First-principles data

Compound & Symmetry & Theory & Remark & Result \\
\hline
Ca2SrI6 & P-62m & PBEsol & doubtful: the cell is unstable against strain in DFT & C11 10.62 GPa; C12 60.55 GPa; C13 22.72 GPa; C33 32.93 GPa; C44 15.88 GPa \\
Na2PbSe2O8 & R-3m & MACE-MPA-0 (machine-learned potential) & - & C11 57.30 GPa; C12 36.12 GPa; C13 25.58 GPa; C33 83.63 GPa; C44 0.11 GPa \\
GaAl3N3P & P3m1 & rVV10 & doubtful: the cell is unstable against strain in DFT & C11 222.2 GPa; C12 85.19 GPa; C13 17.75 GPa; C33 76.54 GPa; C44 -32.19 GPa \\
Na2HgS2 & I4/mmm & PBEsol & - & C11 43.74 GPa; C12 15.47 GPa; C13 7.44 GPa; C33 73.15 GPa; C44 -7.02 GPa \\
BaMoF6 & R-3m & PBEsol & doubtful: the cell is unstable against strain in DFT & C11 76.98 GPa; C12 56.18 GPa; C13 33.75 GPa; C33 96.39 GPa; C44 -11.94 GPa \\
Ag2HfCl6 & P-31m & LDA & - & C11 51.78 GPa; C12 33.85 GPa; C13 19.70 GPa; C33 47.27 GPa; C44 4.12 GPa \\
TiPdPtIn & F-43m & PET-OMat-S (machine-learned potential) & - & C11 145.6 GPa; C12 157.9 GPa; C44 54.07 GPa \\
PdAuSn & F-43m & SevenNet-0 (machine-learned potential) & doubtful: the cell is unstable against strain in DFT & C11 61.71 GPa; C12 94.33 GPa; C44 -26.74 GPa \\